Computed values

ZnCdTe2 (11-20) in P3m1, 4.4 Å film / PBE+D4 (remark: doubtful: it includes the strain energy of another functional's geometry) / surface energy 0.32 J/m²
WMoNbTaSe8 in Pmm2 / DFT (PBE) (remark: doubtful: it includes the strain energy of another functional's geometry) / energy of mixing from TaNbW2Se8 and TaNbMo2Se8 in the Pmm2 structure -1.120 meV/atom
rock-salt strontium sulfide, neutral interstitial Li atom, 32-atom cell / DFT (PBE) (remark: doubtful: the moment doesn't fit the electron count, so bands are partly filled on this k-mesh) / net spin moment of the cell 0.552 μB / largest spin moment on one atom 0.007 μB
TiNbMo2 in Imm2, (010) surface, 8.9 Å film / DFT (PBE) / surface energy 2.38 J/m²
Na4Mg4Sb3P in Cm, neutral Sb-on-P antisite, 48-atom cell, from the pure elements / r2SCAN meta-GGA / defect formation energy 0.00 eV
Cd2PbS3 (100) in Imm2, 8.4 Å film / DFT (PBE) / calculated band gap 1.78 eV
AlNbHfC in P-3m1, N replacing C (next to 6 Hf), 1 in 8 / r2SCAN meta-GGA / lattice constant a 3.175 Å / lattice constant c 14.11 Å / mean distance from the doped site to its 6 nearest neighbours 2.230 Å / change in volume per atom -0.808 %
ε-Hf3N2 (11-20), 6.4 Å film / rev-vdW-DF2 / density of states within about 0.2 eV of the Fermi level 0.704 states/eV per atom
half-Heusler lithium zinc phosphide, Ga replacing Zn, 12.5% Ga / DFT (PBEsol) / lattice constant a 5.691 Å / mean distance from the doped site to its 4 nearest neighbours 2.483 Å / change in volume per atom 1.641 %
HgCdSSe in R3m / HSE06 hybrid DFT / calculated smallest direct gap 0.837 eV
AlScY2N4 in Cm / PET-OMat-S (machine-learned potential) / elastic Debye temperature 438.3 K
ZrTiPt2Te8 in P2/m, Bi substituting for Te (site 2 of 4), 12.5% Bi / DFT-LDA / density of states within about 0.4 eV of the Fermi level 0.497 states/eV per atom